Simulation summary

Task: estimate the r2SCAN+U result for Rb2NaVOF5 [I4mm] (at 300 K).
Answer: cubic anharmonicity of the forces at classical thermal amplitudes as a percentage of the harmonic term 18, percentage share of four-phonon interactions in the scattering of heat-conducting phonons 17 and percentage contribution of tunneling to thermal conductivity 9

Q: What does r2SCAN+rVV10 give for ZnGa2Te4 [I-42m] (at 300 K)?
A: The cubic anharmonicity of the forces at classical thermal amplitudes as a percentage of the harmonic term is 19, the percentage share of four-phonon interactions in the scattering of heat-conducting phonons is 8 and the percentage contribution of tunneling to thermal conductivity is 1.

Task: estimate the r2SCAN+rVV10 result for δ-ZnCl2 (at 300 K).
Answer: cubic anharmonicity of the forces at classical thermal amplitudes as a percentage of the harmonic term 24, percentage share of four-phonon interactions in the scattering of heat-conducting phonons 21 and percentage contribution of tunneling to thermal conductivity 15

Q: What does r2SCAN+U give for monoclinic TiO [C2/m] (at 600 K)?
A: The cubic anharmonicity of the forces at classical thermal amplitudes as a percentage of the harmonic term is 20, the percentage share of four-phonon interactions in the scattering of heat-conducting phonons is 7 and the percentage contribution of tunneling to thermal conductivity is 3.

Task: estimate the r²SCAN result for NaCd2Zn2P3 [R-3m] (at 300 K).
Answer: cubic anharmonicity of the forces at classical thermal amplitudes as a percentage of the harmonic term 25, percentage share of four-phonon interactions in the scattering of heat-conducting phonons 14 and percentage contribution of tunneling to thermal conductivity 5

Q: What does r²SCAN give for BaMgO2 [P3121] (at 300 K)?
A: The cubic anharmonicity of the forces at classical thermal amplitudes as a percentage of the harmonic term is 17, the percentage share of four-phonon interactions in the scattering of heat-conducting phonons is 7 and the percentage contribution of tunneling to thermal conductivity is 10.

Task: estimate the r2SCAN+U result for Sr3Fe2O5 [Immm] (at 300 K).
Answer: cubic anharmonicity of the forces at classical thermal amplitudes as a percentage of the harmonic term 15, percentage share of four-phonon interactions in the scattering of heat-conducting phonons 7 and percentage contribution of tunneling to thermal conductivity 9

Q: What does r²SCAN give for Sr2ZnO3 [C2/c] (at 300 K)?
A: The cubic anharmonicity of the forces at classical thermal amplitudes as a percentage of the harmonic term is 20, the percentage share of four-phonon interactions in the scattering of heat-conducting phonons is 12 and the percentage contribution of tunneling to thermal conductivity is 25.